We ran rev-vdW-DF2 on RuCp2 adsorbed on bare Re(0001) (0.95 intact molecules per nm²) (remark: partly dissociated, with a bond stretched by over 18%; at best metastable, as a reacted form is lower in r2SCAN+rVV10) and found that its shortest bond from adsorbate Ru to surface Re is 2.57 Å.